DFT results

Compound	Symmetry	System	Theory	Remark	Result	experimental value
Sc3Zr2N5	C2/m	-	r2SCAN meta-GGA	-	crystallographic density D$_x$ 5.54 g/cm^3; formation energy ΔE$_{cp}$ relative to the most competing phases 0 meV/atom; total density of states (TDOS) at E$_F$ 0.20 per eV per atom	-
trigonal Sc$_9$Mg$_3$O$_2$	P$\bar{3}$m1, #164	-	r2SCAN meta-GGA	-	magnetization M 0.0 μB per atom	-
Li3Zr3Rh3Sn2Si	Imm2	-	MPB, on r2SCAN+rVV10 with the gap of HSE06	-	minimum pitch between two waveguides at 1550 nm 798 nm	-
cubic Zn$_4$Be$_3$Si$_3$O$_{13}$(110) surface	P$\bar{4}$3n, #218	-	r2SCAN meta-GGA	-	surface energy 1.0 J m⁻²	-
cubic Ba$_2$BiCdO$_6$	Fm$\bar{3}$m, #225	start: PBEsol	G₀W₀@PBEsol	-	Z(E$_F$) from PBEsol-based G0W0 0.53; Fermi-level band narrowing in one-shot GW starting from PBEsol -4 %; occupied band width W$_{occ}$ (G0W0 starting from PBEsol) 7.14 eV	-
Sc3AgN	Pm-3m	-	r2SCAN meta-GGA	-	bulk elastic modulus 114 GPa	-
monoclinic Sb$_2$TeO$_8$	P2$_1$/c, #14	-	r2SCAN+rVV10	-	bulk elastic modulus 142 GPa	-
orthorhombic YCuPt$_2$O$_6$	Cmmm, #65	-	r2SCAN+U	-	volume 12 Å^3/atom	-
orthorhombic Ca$_4$YAsS$_4$	Immm, #71	carriers: holes	HSE06 with spin-orbit coupling where it matters, at 300 K	-	HSE06 hole DOS mass 0.80 m0	-
orthorhombic LaMg$_2$NbN$_4$	Pmn2$_1$, #31	-	r2SCAN meta-GGA	-	magnetization M 0.0 μB per atom	-
monoclinic Sr$_2$Si$_5$N$_8$	Cc, #9	-	r2SCAN meta-GGA	-	calculated band gap 3.7 eV	Sr2Si5N8 (Pmn21): optical gap 4.4 eV (approximate, reflection spectrum)
α′-Ga$_2$S$_3$	Cc, #9	-	an optimally tuned hybrid (PBE-based)	-	tuned short-range Hartree–Fock exchange fraction 30.2 %; spread Ω of the Wannier function used in the optimal tuning 2.02 Å²	-
tetragonal Pd$_2$AgSi$_3$Sb$_2$P$_6$(312) surface	I$\bar{4}$2m, #121	-	DFT (PBEsol)	-	surface energy 0.9 J m⁻²	-
MoO3	P63/m	-	r2SCAN+U	-	magnetization M 0.0 μB per atom	-
hexagonal MgSn$_4$Sb	P6/mmm, #191	-	r2SCAN+rVV10	-	bulk elastic modulus 55 GPa	-
hexagonal Re$_3$Ru$_2$OsB$_9$	P6$_3$mc, #186	-	r2SCAN meta-GGA	-	crystallographic density D$_x$ 12.20 g/cm^3; formation energy ΔE$_{cp}$ relative to the most competing phases 14 meV/atom; E$_{coh}$ 7.00 eV per atom; total density of states (TDOS) at E$_F$ 0.27 per eV per atom	-
tetragonal GaSn$_9$	I$\bar{4}$, #82	wavelength: 633, thickness: 10	r2SCAN, from the optical spectrum	-	Drude plasma frequency 3.29 eV	-
trigonal MgZnNiO$_3$	P3m1, #156	-	r2SCAN meta-GGA	-	volume 9 Å^3/atom	-
orthorhombic ordered CaCd$_{0.5}$Zn$_{0.5}$Ti$_2$O$_6$	Pmmn, #59	-	r2SCANh	without LO-TO splitting	highest-frequency Γ mode without LO–TO splitting 819 1/cm	-
triclinic (BF$_3$)(SOF$_2$)(CF$_4$)$_2$(101) surface	P1, #1	-	r2SCAN+D4	-	surface energy 0.1 J m⁻²	-
orthorhombic ordered AsTe$_{0.5}$S$_{0.5}$	Imm2, #44	-	r2SCAN+rVV10	-	magnetization M 0.0 μB per atom	-
cubic Nb$_6$GeSb	Pm$\bar{3}$, #200	-	r2SCAN meta-GGA	-	magnetization M 0.0 μB per atom	-
AcAs	Fm-3m	-	HSEsol	-	volume 32 Å^3/atom	-
monoclinic Rh$_2$SiP$_2$Te	P2$_1$, #4	-	HSEsol	-	magnetization M 0.0 μB per atom	-